Within LDA, rhombohedral As2SSe2 (R-3m) is found to have a calculated E_gap of 0.40 eV. In experiments on As2SSe2 (amorphous), the optical gap is 1.62 eV (298 K, photon energy where absorption coefficient is about 8 cm-1, optical transmission).

hexagonal WPtMo2S8 (P-6m2) was studied in PBEsol+DMFT, where its largest long-lived d-shell local moment in the paramagnetic state equals 0.012 μB, its largest instantaneous d-shell moment m_inst equals 1.741 μB and its mass enhancement m*/m equals 1.004.

Within PBEsol, tetragonal Ba2SrRuO6 (I4/m) (-0.5% (001) biaxial strain) (remark: not the ground state) is found to have a minimum optical phonon frequency ω_min at the Γ point (imaginary modes negative) of 42.54 cm⁻¹.

Within HSE06, triclinic SrAs2S4 (P1) is found to have a calculated E_gap of 2.18 eV.

Ag2ZnSnS4 (I-4) (at 2 GPa) was studied in LC-ωPBE, where its volume equals 21.8 Å3/atom.

Within PBEsol, tetragonal TiIrRhIn (I-4m2) (+1% (001) biaxial strain) (remark: without LO-TO splitting) is found to have an ω_max(Γ) of 233 cm⁻¹.

monoclinic Ba2Ca4SeS5 (C2/m) was studied in GW (G0W0@r2SCAN), where its calculated E_gap equals 3.93 eV.

triclinic Hf2Se4I3Br (P1) was studied in r2SCAN+D3(BJ), where its ΔHf equals -1.17 eV atom⁻¹.

Within HSE06, orthorhombic TaAl (Immm) is found to have a density of states N(E) averaged over approximately EF ± 0.2 eV of 0.461 states/eV per atom and an average band velocity magnitude at EF of 6.209 10⁵ m/s.

orthorhombic CsH2SI (Pmma) (in the RbH2SI lattice) was studied in PBEsol (remark: without LO-TO splitting), where its ω_max(Γ) equals 2340 cm⁻¹.

monoclinic PbZn3TeS3 (Pm) was studied in MACE-MPA-0 (machine-learned potential), where its K0 equals 41 GPa.

Within r2SCAN+D3(BJ), trigonal InGa5P3Sb3 (P3m1) (biaxially strained by -3% in the (11-20) plane, cell otherwise fixed) is found to have an E(ε) − E(0) of 24.12 meV per atom and a ⟨σ∥⟩ (tension positive) of -5.314 GPa.